Within r²SCAN with HSE06 band edges, Br at the S position in IrPS (P2$_1$3, No. 198) (in the growth regime where the defect forms most readily) (remark: further charges may be stable) is found to have a formation energy with Fermi level in mid gap of 2.02 eV.
The (001) surface of BaYAgSe2S (Cmcm) (ending in half a plane of BaAgS over Se) was studied in r²SCAN+rVV10, where its surface energy equals 0.80 J/m2.